Simulation summary

interfacial diffusion of Mn along the Ti-terminated Cu(111)–TiN(111) coincidence boundary, 4:3 supercell match, relative rotation 30°, with the strain (-2.4% and -2.4%) applied to TiN by PBEsol (remark: the same calculation in r2SCAN missed its lab check; an idealized interface) => Mn–V pair migration energy along [-101] (Cu sites) 0.68 eV, Mn–V pair migration energy along [1-21] (Cu sites) 0.68 eV